Within DFT-HSE06, an O vacancy holding two H (charge +1; as two H on metals; the missing O was bonded to 3 In and 1 Zn; nearest metals Zn at 1.7 Å, In at 2.3 Å, In at 2.3 Å, In at 2.5 Å and Zn at 3.0 Å) in amorphous InGaZnO4 (remark: not checked against measurements; a learned potential made the glass; the structure isn't a minimum in HSE06) is found to have an E_q − ½(E_(q−1) + E_(q+1)) (> 0: charge state q never stable) of 2.37 eV.